Calculated properties

Calculations on LaRh2GeN (Cmcm) with r2SCAN meta-GGA yield a ΔH_f of -0.8 eV atom⁻¹.